DFT results

1. La$_4$CBiSb in Cmcm, 121Sb Mössbauer spectroscopy: r2SCAN+rVV10 antimony isomer shift referenced to InSb 1.40 mm/s, quadrupolar coupling constant at the Sb nucleus 2.49 mm/s, V$_{zz}$(Sb) -5.69 ×10²¹ V/m², antimony electric field gradient (EFG) asymmetry parameter 0.68